With PBEsol, we obtain for Ba4Ga in I4/m a calculated band-gap energy of 0.00 eV.

With DD-RSH-CAM, we obtain for Y₃ScO₆ in #148 (at 8 GPa) a calculated band-gap energy of 7.73 eV.

Calculations on BiRuO₃ in #221 with r2SCAN+SOC yield a calculated band-gap energy of 0.00 eV.

With HSE06, we obtain for Sc2Rh4Ag2B in I4/mmm (on the lattice of Sc2Rh4Cu2B) a calculated band-gap energy of 0.00 eV.

With GW (G0W0 from PBE), we obtain for HgGaBr₄ in #2 (+4.5% biaxial strain in the (001) plane, other dimensions held) a calculated band-gap energy of 4.32 eV.

With PBEsol, we obtain for AgAu₅In₄Sb₄ in #2 (+1% biaxial strain in the (100) plane) a calculated band-gap energy of 0.00 eV.

With HSE06, we obtain for SrCaMgPAs in #36 a calculated band-gap energy of 1.86 eV.

With HSE06, we obtain for MnNiGe in #194 (spins parallel) a calculated band-gap energy of 0.00 eV.